Computed values

GGA-PBEsol gives tetragonal ordered Cd0.6Zn0.4S in I-4m2, No. 119 a median energy of the optical transitions of 5.743 eV. GGA-PBEsol predicts that triclinic CuLiMgSSiTe3 in P1, No. 1 has a median energy of the optical transitions of 4.248 eV. GGA-PBEsol gives tetragonal ordered AlP0.4As0.6 in I-4m2, No. 119 (at a pressure of 4 GPa) a median energy of the optical transitions of 4.592 eV. GGA-PBEsol gives orthorhombic O4Rb3Re in Imm2, No. 44 (+2.4% strain applied along the [001] axis) (remark: doubtful) a median energy of the optical transitions of 6.638 eV.